Calculations on a rhenium atom occupying a zirconium lattice site (Re_Zr) in zirconia (ZrO2) (Pca21) with DD-RSH-CAM yield a distance from the Re atom to its nearest neighbour, O (charge -1) of 2.02 Å, a displacement of the Re atom from the lattice site (charge -1) of 0.41 Å, a distance from the Re atom to its nearest neighbour, O (charge -3) of 2.07 Å and a displacement of the Re atom from the lattice site (charge -3) of 0.74 Å.